DFT results

With r2SCAN ΔSCF on r2SCAN+rVV10 geometries, we obtain for a surface Hf atom (bonded to 6 O, and to O of the adsorbate; 3.0 Å below the adsorbate-free surface's top heavy atom) beside intact adsorbed BuOH on a-HfO2 with OH coverage of 6.7 nm⁻² (at a coverage of 0.84/nm²) (remark: its lab check passed, but had no case like this; one small patch, and a learned potential made the glass; less sure for a transition metal in a compound) a Hf 4f7/2 core-level shift with respect to the substrate line of 0.43 eV, a Hf 4f7/2 core-level shift excluding final-state screening, relative to the same line of the substrate of 0.29 eV and a Hf 4f7/2 final-state shift vs. the substrate line of 0.14 eV.